Calculated properties

Compound & Space group & Case & Method & Remark & Result \\
\hline
amorphous SnO2 & - & reaction Sn-O + HCl → Sn-Cl + H-O of one molecule with one Sn-O bond, at one 2.05 Å bond picked for a low transition state, with the attacked Sn bonded to 5 O, and the leaving O to 3 Sn at angles of 106° and 126° to the bond & r2SCAN+rVV10 & this method missed its lab check on reaction energies; a learned potential made the glass; other bonds change too; the search is unsure in glasses with a metal; the molecule falls apart with no barrier; the attacked bond doesn't fully break & energy change on reaction, starting from the free gas and the gas-free glass (negative when favoured) 0.27 eV \\
Pt(CH3)2(CO)2 adsorbed on Si-terminated PtSi(011) (axes b < a < c) precovered with 3.8 CH3 per nm² & - & 1.58 nm² cell & optB88-vdW//rev-vdW-DF2 & the same calculation in rev-vdW-DF2 missed its lab check on clean surfaces & binding energy to the surface (negative if bound) -1.39 eV \\
Zr(NMe2)4 adsorbed on amorphous HfO2 with 6.7 F per nm² & - & coverage 0.84 per nm², intact & ωB97M-V//r2SCAN+rVV10 & not checked against measurements; one small patch, and a learned potential made the glass; the surface is metastable, as it has a lower form & ΔE$_{ads}$ (negative means binding) -3.09 eV \\
the aqueous cleavage of the Ge-Si bond of GeH2(SiH3)-SiH3 (a cluster model of SiGe) by HF2⁻ & - & 1 further explicit water, etchant at 1 mol/L, direct path with no adduct & DLPNO-CCSD(T)/CBS//B3LYP-D4 plus ωB97M-V/SMD solvation & this method missed its lab check; with so few waters the separated reactants lie too high, so the etchant seems too reactive & G(reactant complex) − G(separated reactants) at 25 °C 34.0 kJ/mol; Gibbs energy of the transition state relative to the separated reactants (Si-F forms, Ge-F forms, Ge-Si breaks and H transfer, 25 °C) 172.3 kJ/mol; G$_{rel}$ of the product complex (25 °C, reference: infinitely separated reactants) 39.1 kJ/mol \\
a-GaZnO (Ga:Zn = 1:1) & - & O atom (bonded to 2 Ga and 2 Zn; 3.92 Å from the defect) at an O vacancy holding two H (charge 0; as two H on metals; the missing O was bonded to 2 Ga and 1 Zn; nearest metals Ga at 1.8 Å, Ga at 1.9 Å, Zn at 2.4 Å, Zn at 2.6 Å and Ga at 3.4 Å) & LAK on r2SCAN geometries & such values missed their lab check; a learned potential made the glass; includes a lasting rearrangement of the glass; the sign means little, as η is near 1 & oxygen-17 quadrupolar coupling C_Q -2.70 MHz \\
2H polytype of MoTe$_{2}$ (P63/mmc) with rhenium replacing 12.5% of the molybdenum (1.6×10²¹ dopant atoms per cm³) & - & bulk layered crystal, periodic array of neutral dopants, at the undoped r2SCAN+rVV10 lattice, site symmetry mm2, no spin-orbit coupling & HSE06 on r2SCAN+rVV10 geometries & not checked against measurements; another form is close in energy, and other methods may prefer it & theoretical ⟨E⟩ − E$_{v}$ of the majority-spin impurity band in the bandgap 0.41 eV; theoretical bottom of the majority-spin impurity band in the band gap, measured from the valence band maximum 0.16 eV; theoretical top of the majority-spin in-gap impurity band relative to the VBM 0.49 eV; occupation of the spin-up (majority) impurity band in the bandgap 100 %; fraction of the majority-spin in-gap impurity band localized on Re 27 %; combined contribution of the sites adjacent to the Re dopant to the spin-majority defect band in the gap 16 % \\
(101) face of alpha-cristobalite (SiO$_{2}$) bearing 4.9 chlorine atoms per square nanometer & - & Ga atom (in C2H6Ga; bonded to 2 C, and to Cl of the surface) of reacted GaMe3 (split into C2H6ClGa (with Cl from the slab, with no bond to the surface) and CH3 (on Si)), coverage 0.61 per nm² & r2SCAN on r2SCAN+rVV10 geometries & other products may be lower & initial-state Bader charge of Ga (no core hole) 1.33 e; Bader charge of Ga with the core hole (hole charge included) 1.60 e; ΔN$_{Bader}$ of the adsorbate (core-hole state minus ground state, overestimates charge transfer) 0.28 \\
NbSi$_{2}$ (niobium disilicide) & P6$_{2}$22 & C40 structure, in shear on (11-20) along [0001], other stresses relaxed & r²SCAN & - & shear modulus G at small strain 146 GPa \\